DFT results

CaMgRuH6 (F-43m) by mBJ -> calculated widest gap near the Fermi level 3.341 eV, calculated gap between filled and empty levels 3.341 eV
Y5Sc3As8 (R-3m), neutral Y vacancy (site 2 of 3), 32-atom cell, from the pure elements by PBEsol -> defect formation energy 6.31 eV
MgGeP2 (I-42d), Y substituting for Mg, 1 in 8 by HSE06 -> substitution energy 0.37 eV
BaCu2GaS4 (I-42m) by HSE12 -> density of states within about 0.2 eV of the Fermi level 0.365 states/eV per atom
Au2InSn(100) (Pmmn), 6.4 Å thick film by r²SCAN -> mean distance to the nearest neighbour 2.775 Å, distance between the film's outermost nuclei 4.390 Å, shortest distance between two atoms 2.737 Å
Ta4ZnGaC2(11-20) (P-6m2), 4.6 Å thick film by PBEsol -> surface energy 2.86 J/m2
Ge2As2Te5 (P-3m1), Lu_Te (next to 3 As), with 5% lutetium by r²SCAN+rVV10 -> calculated gap between filled and empty levels 0.000 eV
MgVRu2 (P4/mmm) by PBEsol -> elastic constant C13 119.2 GPa, elastic constant C33 223.4 GPa, elastic constant C44 77.91 GPa, Poisson's ratio (Hill average) 0.295, longitudinal speed of sound in a polycrystal 5.940 km/s, transverse speed of sound in a polycrystal 3.201 km/s
RhAg3Zn4(110) (P4/mmm), 8.6 Å thick film by HSE06 -> work function 4.54 eV
Ca4Ga2N(110) (I4_1/amd), 8.4 Å thick film by HISS -> density of states within about 0.2 eV of the Fermi level 0.265 states/eV per atom
LaScNiP2 (P6_3mc), neutral v_Ni, pure-element reservoirs, 30-atom supercell by HSE06 (remark: doubtful: it includes the strain energy of another functional's geometry) -> defect formation energy 1.30 eV
K6InTe4Cl (P6_3mc), I_Te (4-fold site), site fraction 1/8 by r²SCAN -> lattice constant a 11.46 Å, lattice constant c 8.217 Å, mean distance from the doped site to its nearest neighbour 3.474 Å, change in volume per atom 3.035 %